DFT results

We ran r2SCAN+U on K2CuCoF6 (P4/mmm) and found that its mean Bader charge (K) is 0.90 e, its mean Bader charge (Cu) is 1.38 e, its mean Bader charge (Co) is 1.56 e and its mean Bader charge (F) is -0.79 e.
We ran r2SCAN+rVV10 on orthorhombic Sr2Sn2Bi (Cmmm, #65) and found that its mean Bader charge (Sr) is 1.36 e, its mean Bader charge (Sn) is -0.83 e and its mean Bader charge (Bi) is -1.07 e.
When BaZn2Ga (R-3m) is calculated with r2SCAN, the mean Bader charge (Ba) is 1.15 e, the mean Bader charge (Zn) is -0.33 e and the mean Bader charge (Ga) is -0.49 e.
When orthorhombic Mo2Fe3B2 (Cmmm, #65) is calculated with r2SCAN, the mean Bader charge (Mo) is 0.69 e, the mean Bader charge (Fe) is 0.03 e and the mean Bader charge (B) is -0.74 e.
When monoclinic CaFe2Br8 (C2/m, #12) is calculated with r2SCAN+U+rVV10, the mean Bader charge (Ca) is 1.57 e, the mean Bader charge (Fe) is 1.41 e and the mean Bader charge (Br) is -0.55 e.
When monoclinic PuTiBr6 (C2/m, #12) is calculated with r2SCAN+U+rVV10, the mean Bader charge (Pu) is 1.92 e, the mean Bader charge (Ti) is 1.81 e and the mean Bader charge (Br) is -0.62 e.
We ran r2SCAN on hexagonal HfFeGe (P-62m, #189) and found that its mean Bader charge (Hf) is 1.53 e, its mean Bader charge (Fe) is -0.19 e and its mean Bader charge (Ge) is -1.33 e.
When monoclinic Cu2VO3(PO4) (Cm, #8) is calculated with r2SCAN+U, the mean Bader charge (Cu) is 1.33 e, the mean Bader charge (V) is 2.33 e, the mean Bader charge (P) is 3.89 e and the mean Bader charge (O) is -1.27 e.
We ran r2SCAN on monoclinic Ca4Pd2Ga3 (C2/m, #12) and found that its mean Bader charge (Ca) is 1.28 e, its mean Bader charge (Pd) is -1.39 e and its mean Bader charge (Ga) is -0.77 e.
We ran r2SCAN on orthorhombic Pd3Ag4Au4 (Amm2, #38) and found that its mean Bader charge (Pd) is 0.00 e, its mean Bader charge (Ag) is 0.19 e and its mean Bader charge (Au) is -0.19 e.
We ran r2SCAN on Hf3ZrAg2 (P4mm) and found that its mean Bader charge (Ag) is -1.19 e.
When rhombohedral Cs2KIn3F12 (R-3m, #166) is calculated with r2SCAN, the mean Bader charge (Cs) is 0.95 e, the mean Bader charge (K) is 0.91 e, the mean Bader charge (In) is 2.20 e and the mean Bader charge (F) is -0.78 e.